DFT results

r2SCAN run on cesium hydrosulfide [Pmc21, no. 26] finished: theoretical minimum direct band gap = 3.94 eV